Task: estimate the r2SCAN+rVV10 result for stannite Cu2CdSiTe4 (I-42m).
Answer: tellurium 5s band centre (filled states only, valence band top at zero) -11.78 eV, Te 5p PDOS per atom integrated over occupied states 4.6 and tellurium 5p band centre (filled states only, valence band top at zero) -3.31 eV

Task: estimate the r2SCAN+rVV10 result for BaGa2Te4 (Cccm).
Answer: tellurium 5s band centre (filled states only, valence band top at zero) -10.29 eV, Te 5p PDOS per atom integrated over occupied states 4.5 and tellurium 5p band centre (filled states only, valence band top at zero) -1.72 eV

Task: estimate the r2SCAN+rVV10 result for RbTl2AgBr4 (Cmcm).
Answer: silver 4d band centre (filled states only, valence band top at zero) -2.67 eV, Br 4p PDOS per atom integrated over occupied states 5.5 and bromine 4p band centre (filled states only, valence band top at zero) -2.14 eV

Task: estimate the r²SCAN result for RhSbS3 (Pnma).
Answer: sulfur 3p band centre (filled states only, valence band top at zero) -3.67 eV

Q: What does r2SCAN+rVV10 give for Au2SnS3 (Cmc21)?
A: The sulfur 3p band centre (filled states only, valence band top at zero) is -3.33 eV.

Task: estimate the r2SCAN+U+rVV10 result for MnIn2I4 (P21/m).
Answer: iodine 5p band centre (filled states only, valence band top at zero) -2.22 eV

Q: What does r²SCAN give for CuAl3As2Se2 (P-4m2)?
A: The arsenic 4p band centre (filled states only, valence band top at zero) is -3.33 eV, the Se 4p PDOS per atom integrated over occupied states is 4.7 and the selenium 4p band centre (filled states only, valence band top at zero) is -3.80 eV.

Q: What does r²SCAN give for FeGa2Se3S (P1)?
A: The selenium 4p band centre (filled states only, valence band top at zero) is -3.14 eV, the S 3p PDOS per atom integrated over occupied states is 4.7 and the sulfur 3p band centre (filled states only, valence band top at zero) is -3.61 eV.

Q: What does r2SCAN+rVV10 give for RbLiGaI3 (P21/m)?
A: The iodine 5p band centre (filled states only, valence band top at zero) is -2.00 eV.

Task: estimate the r2SCAN+rVV10 result for SrSb2Te4 (Cmcm).
Answer: tellurium 5p band centre (filled states only, valence band top at zero) -2.25 eV

Task: estimate the r²SCAN result for LiAcAsH (P4/nmm).
Answer: arsenic 4p band centre (filled states only, valence band top at zero) -1.70 eV, H 1s PDOS per atom integrated over occupied states 1.1 and hydrogen 1s band centre (filled states only, valence band top at zero) -3.88 eV

Task: estimate the r2SCAN+rVV10 result for Ag2MgSnTe4 (I-42m).
Answer: tellurium 5s band centre (filled states only, valence band top at zero) -11.27 eV, Te 5p PDOS per atom integrated over occupied states 4.7 and tellurium 5p band centre (filled states only, valence band top at zero) -2.60 eV

Task: estimate the r2SCAN+U result for Cs3Ag2PuCl8 (C2/m).
Answer: plutonium 5f band centre (filled states only, valence band top at zero) -0.58 eV, Cl 3p PDOS per atom integrated over occupied states 5.6 and chlorine 3p band centre (filled states only, valence band top at zero) -2.61 eV

Q: What does r2SCAN+rVV10 give for RbAg2YCl6 (R3)?
A: The chlorine 3p band centre (filled states only, valence band top at zero) is -2.89 eV.

Task: estimate the r2SCAN+rVV10 result for UBr3Cl (C2/m).
Answer: chlorine 3p band centre (filled states only, valence band top at zero) -3.46 eV

Task: estimate the r2SCAN+rVV10 result for K4PtP2S8 (P-1).
Answer: sulfur 3p band centre (filled states only, valence band top at zero) -2.57 eV

Q: What does r²SCAN give for TlAgSe (Pnma)?
A: The selenium 4p band centre (filled states only, valence band top at zero) is -2.34 eV.

Task: estimate the r2SCAN+rVV10 result for RbZnNpTe3 (Cmcm).
Answer: neptunium 5f band centre (filled states only, valence band top at zero) -0.91 eV, Te 5s PDOS per atom integrated over occupied states 1.8, tellurium 5s band centre (filled states only, valence band top at zero) -11.22 eV, Te 5p PDOS per atom integrated over occupied states 4.8 and tellurium 5p band centre (filled states only, valence band top at zero) -2.65 eV

Task: estimate the r2SCAN+rVV10 result for GeAsS (Pnna).
Answer: arsenic 4p band centre (filled states only, valence band top at zero) -2.41 eV, S 3p PDOS per atom integrated over occupied states 4.5 and sulfur 3p band centre (filled states only, valence band top at zero) -2.47 eV

Q: What does r²SCAN give for BeZnSn2As4 (I-4)?
A: The arsenic 4s band centre (filled states only, valence band top at zero) is -11.00 eV, the As 4p PDOS per atom integrated over occupied states is 3.8 and the arsenic 4p band centre (filled states only, valence band top at zero) is -2.93 eV.

Task: estimate the r2SCAN+rVV10 result for KNa2AsS4 (I-42m).
Answer: sulfur 3p band centre (filled states only, valence band top at zero) -1.49 eV

Task: estimate the r2SCAN+rVV10 result for As2Se2S (P-1).
Answer: sulfur 3p band centre (filled states only, valence band top at zero) -3.32 eV

Task: estimate the r2SCAN+rVV10 result for TlHS4 (P-1).
Answer: sulfur 3p band centre (filled states only, valence band top at zero) -3.51 eV

Task: estimate the r2SCAN+rVV10 result for Rb3Ca2PbBr9 (P-3m1).
Answer: bromine 4p band centre (filled states only, valence band top at zero) -1.35 eV